Crystal  Space group  System  Functional  Remark  Result
uncovered (111) face of rhodium  -  band of the skeletal bend at CH bonded to two C and Rh (mixed with the antisymmetric Rh-C stretch of CH bonded to two C and Rh; Rh-C stretch of CH bonded to two C and Rh; the 3rd highest in wavenumber of 3 such; one mode per cell) at the reacting site before the step C5H5* + H* → CpH (earlier: CpH dissociates at a bond to H), computational cell 1.0 nm² in area  r2SCAN+rVV10  such values missed their lab check in r2SCAN+rVV10  harmonic vibrational frequency 395 cm-1; harmonic vibrational frequency upon H-to-D isotopic substitution 379 cm-1
hydroxylated m-HfO2(-111) surface (OH coverage: 2.3 nm⁻² terminal, 2.3 nm⁻² bridging)  -  band of the antisymmetric C-F stretch of CF bonded to C and two F (the higher in wavenumber of 2 such; one mode per cell) at the reacting site after the step OH* + CF3COOH → O2CCF3* + H2O, computational cell 1.3 nm² in area  GGA-PBEsol  such values missed their lab check in r2SCAN+rVV10; the product may have lower forms  harmonic vibrational frequency 1192 cm-1
aluminum nitride  -  N–N defect pair (N_i–N_i), charge 0, C1 symmetry, local vibrational mode: the highest of 3, mainly a stretch of N-N  RPBE at r2SCAN's lattice  -  harmonic frequency 1466 cm-1
wurtzite GaN  P63mc  Na on Ga's site, charge -2, C3v symmetry, local vibrational mode: the 2nd highest of 7, mostly of atoms other than the defect's Na  RPBE at r2SCAN's lattice  may lie within the host's longitudinal optical band  harmonic frequency 755 cm-1
OH-terminated α-cristobalite SiO2(101) with 4.9 single Si-OH groups per nm²  -  band of the bend of OH bonded to Si (mixed with the Si-O stretch of OH bonded to Si; the higher in wavenumber of 2 such; one mode per cell) at the reacting site after the step O-HfI3* + H2S → O-HfI2(SH)* + HI (earlier: HfI4 binds at O-H and loses I as HI), computational cell 1.6 nm² in area  r2SCAN+rVV10  such values missed their lab check in r2SCAN+rVV10; the product may have lower forms  harmonic vibrational frequency 1003 cm-1
4H-silicon carbide  P63mc  substitutional Be impurity at the Si site, 4H polytype, charge -2, C3v symmetry, local vibrational mode: the 2nd highest of 3, mostly of atoms other than the defect's Be, in a phonon gap  PBEsol at r2SCAN's lattice  its lab check passed, but had no case like this  harmonic frequency 660 cm-1
a-InGaZnO4 surface at a coverage of 6.9 OH/nm²  -  band of the bend of OH bonded to Ga (the lower in wavenumber of 2 such; one mode per cell) at the reacting site before the step O-HfCl3* + H2O → O-HfCl2(OH)* + HCl (earlier: HfCl4 binds at O-H and loses Cl as HCl), computational cell 1.2 nm² in area  GGA-PBEsol  such values missed their lab check in r2SCAN+rVV10; one small patch, and a learned potential made the glass; other bonds also changed, which the equation doesn't show  harmonic vibrational frequency 836 cm-1
indium phosphide  -  vacancy–C defect pair (V_P–C_P), charge +2, Cs symmetry, local vibrational mode: the 3rd highest of 3, mainly a stretch of In-C  r2SCAN meta-GGA  -  harmonic frequency 472 cm-1; harmonic mode frequency ω (64-site supercell, Brillouin zone sampled at one point) 469 cm-1; harmonic LVM frequency (defect carbon as ¹³C instead of ¹²C) 455 cm-1